First-principles data

## BaTiO3 (perovskite, 8 f.u. cell, 2 Na in place of Ba, 2 Nb in place of Ti), single SQS, relaxed to zero stress
r2SCAN+rVV10 results
remark: not checked against measurements
E − 0.75 E(perovskite BaTiO3) − 0.25 E(perovskite NaNbO3): 87.2 meV per formula unit